First-principles data

the alpha-Ge (111) surface (H-passivated thin film, t = 9.9 Å) was studied in DFT-PBEsol, where its excess energy per unit surface area vs. the bulk and free H2 molecules equals 0.311 J m-2.
Within rSCAN, the (110) surface of 3C-SiC (F-43m) (12.3 Å film, hydrogen-capped) (remark: doubtful: it includes the strain energy of another functional's geometry) is found to have an excess energy per unit surface area vs. the bulk and free H2 molecules of -0.088 J m-2.
The (001) facet of open-framework Si (Si24) (Cmcm, no. 63) (H-passivated thin film, t = 6.3 Å) was studied in DFT-PBE (remark: doubtful: it includes the strain energy of another functional's geometry), where its excess energy per unit surface area vs. the bulk and free H2 molecules equals 0.071 J m-2.
the wurtzite Si0.5Ge0.5 (11-20) surface (P6_3mc, no. 186) (H-passivated thin film, t = 5.9 Å) was studied in MS2 (remark: doubtful: it includes the strain energy of another functional's geometry), where its excess energy per unit surface area vs. the bulk and free H2 molecules equals 0.138 J m-2.